DFT results

Compound & Case & Theory & Remark & Energy relative to the polar orthorhombic Pca2_1 phase [meV per formula unit] \\
\hline
La,P co-doped antipolar orthorhombic Pbca HfO$_{2}$ with 6.25% La and 6.25% P on the cation sites & stress-free, one quasi-random Hf28La2P2O64 cell & r2SCAN & not checked against measurements; the polar phase is strongly distorted & 17.4 \\
monoclinic (P21/c) Hf0.25Zr0.75O2 with Ti on 6.25% of the cation sites & stress-free, one quasi-random Zr23Hf7Ti2O64 cell & r2SCAN+rVV10 & not checked against measurements & -39.3 \\
P42/nmc-phase Hf$_{0.25}$Zr$_{0.75}$O$_{2}$ whose cation sites are 3.12% Sr and whose O sites are 1.56% vacant, the vacancies compensating the dopant & stress-free, one quasi-random Zr24Hf7SrO63 cell & r2SCAN & the same calculation in r2SCAN+rVV10 missed its lab check & 27.7 \\
ZrO$_{2}$:La,Mo (6.25 and 3.12 cat%, respectively) in the monoclinic P21/c phase & stress-free, one quasi-random Zr29La2MoO64 cell & r2SCAN & not checked against measurements & -28.4 \\
monoclinic Hf$_{0.75}$Zr$_{0.25}$O$_{2}$, space group P21/c, doped with gadolinium (6.25% of cation sites) and containing 1.56% compensating oxygen vacancies & stress-free, one quasi-random Hf23Zr7Gd2O63 cell & r2SCAN+rVV10 & not checked against measurements & -28.0 \\
P42/nmc-phase Hf$_{0.5}$Zr$_{0.5}$O$_{2}$ whose cation sites are 18.8% Tm and whose O sites are 4.69% vacant, the vacancies compensating the dopant & stress-free, one quasi-random Hf13Zr13Tm6O61 cell & r2SCAN & the same calculation in r2SCAN+rVV10 missed its lab check; the polar phase is strongly distorted; nearer to cubic than to tetragonal & -42.4 \\
antipolar orthorhombic (Pbca) Hf0.5Zr0.5O2 with S on 1.56% of the anion sites & stress-free, one quasi-random Hf16Zr16O63S cell & HSE06 on r2SCAN+rVV10 geometries & not checked against measurements & -13.1 \\
Sc,H-codoped t-ZrO$_{2}$ (P42/nmc) with 6.25% Sc on the cation sublattice and 3.12% H on the anion sublattice & stress-free, one quasi-random Zr30Sc2O62H2 cell & LDA & the same calculation in r2SCAN+rVV10 missed its lab check & 5.9 \\